Nb3Mo13 in Pm-3m by DFT-PBEsol -> density of states within about 0.4 eV of the Fermi level 0.509 states/eV per atom
Ti$_{3}$C$_{2}$O in C2/m by DFT-PBEsol -> density of states within about 0.4 eV of the Fermi level 0.340 states/eV per atom
GaZn$_{3}$La$_{2}$Ge$_{4}$ in P$\bar{4}$m2 by WC -> density of states within about 0.4 eV of the Fermi level 0.344 states/eV per atom
Pt7PdGe2Si6 in Pm, neutral Pt vacancy (site 3 of 7), 32-atom cell by optB88-vdW -> density of states within about 0.4 eV of the Fermi level 0.255 states/eV per atom
Cu$_{3}$Pt$_{2}$ in P4$_{2}$/m, Ga$_\text{Pt}$ center, 1 in 12 by DFT-r2SCAN -> density of states within about 0.4 eV of the Fermi level 0.466 states/eV per atom
WTi2VO8 in Cmmm, P substituting for O (next to 2 Ti and 1 V), 1 in 16 by r²SCAN+D3(BJ) (remark: not the ground state) -> density of states within about 0.4 eV of the Fermi level 0.297 states/eV per atom, spin polarisation near the Fermi level 53.67 %, net spin moment of the cell 5 μB, largest spin moment on one atom 2.069 μB
ordered Zr$_{0.6}$Ti$_{0.4}$N in I4/mmm, neutral Ti$_\text{Zr}$ center (site 2 of 2), 50-atom cell by DFT-HSE06 -> density of states within about 0.4 eV of the Fermi level 0.339 states/eV per atom
AgCuP$_{2}$Se$_{2}$ in Pmc2$_{1}$ by WC -> density of states within about 0.4 eV of the Fermi level 0.192 states/eV per atom
In$_{5}$Ir in Pmma, neutral Vac$_\text{In}$ center (site 1 of 4), 24-atom cell by DFT-r2SCAN -> density of states within about 0.4 eV of the Fermi level 0.427 states/eV per atom
Al$_{3}$Ni in Pnma by DFT-r2SCAN -> density of states within about 0.4 eV of the Fermi level 0.266 states/eV per atom
Ti2Rh in Cmcm, neutral Rh vacancy, 36-atom cell by DFT-PBEsol -> density of states within about 0.4 eV of the Fermi level 0.927 states/eV per atom
Sn$_{3}$ZrS$_{7}$Te in P3m1 by DFT (LDA) -> density of states within about 0.4 eV of the Fermi level 0.188 states/eV per atom
HfW2MoSi8 in Fmmm by DFT-HSE06 -> density of states within about 0.4 eV of the Fermi level 0.227 states/eV per atom
Zr$_{3}$S$_{3}$Se$_{2}$Te in P3m1, P$_\text{Se}$ center (site 2 of 2), 12.5% P by TM -> density of states within about 0.4 eV of the Fermi level 0.174 states/eV per atom
LiPdH in P4/mmm, neutral O interstitial, 48-atom cell by SCAN -> density of states within about 0.4 eV of the Fermi level 0.133 states/eV per atom
Ni$_{9}$PtCo$_{2}$ in P$\bar{3}$m1 by DFT-r2SCAN -> density of states within about 0.4 eV of the Fermi level 1.014 states/eV per atom, spin polarisation near the Fermi level -70.61 %, shear modulus (Hill average) 101.6 GPa, Young's modulus (Hill average) 263.3 GPa, largest spin moment on one atom 1.993 μB, energy of mixing from PtNi3 and CoNi3 in the Pm-3m structure 6.933 meV/atom
AuBa$_{2}$Sb in P4/mmm, Sr$_\text{Ba}$ center, 6.25% Sr by AM05 -> density of states within about 0.4 eV of the Fermi level 0.345 states/eV per atom
BiAuPdPt in F$\bar{4}$3m, neutral Vac$_\text{Bi}$ center, 32-atom cell by DFT-r2SCAN (remark: doubtful) -> density of states within about 0.4 eV of the Fermi level 0.434 states/eV per atom
Mo$_{5}$V$_{3}$ in Im$\bar{3}$m, neutral Va$_\text{Mo}$ center (next to 8 Mo), 32-atom cell by DFT-r2SCAN -> density of states within about 0.4 eV of the Fermi level 0.751 states/eV per atom
ZnRuSrP in P4/nmm by r²SCAN+rVV10 -> density of states within about 0.4 eV of the Fermi level 0.410 states/eV per atom
PdTa$_{2}$S$_{6}$ in C2/m by DFT (LDA) -> density of states within about 0.4 eV of the Fermi level 0.142 states/eV per atom
beta1-AlCu$_{3}$ in Fm$\bar{3}$m by SG4 -> density of states within about 0.4 eV of the Fermi level 0.274 states/eV per atom
Ti8Si2C3N3 in P-3m1, Sn substituting for Si, 25% Sn by OFR2 -> density of states within about 0.4 eV of the Fermi level 0.340 states/eV per atom
Al$_{5}$Cu$_{2}$AgCo$_{2}$ in Cm, neutral Vac$_\text{Al}$ center (6-fold site), 30-atom cell by DFT-r2SCAN (remark: doubtful: the average over energy may be far from the value at the Fermi level itself, and can even change the other way) -> density of states within about 0.4 eV of the Fermi level 0.436 states/eV per atom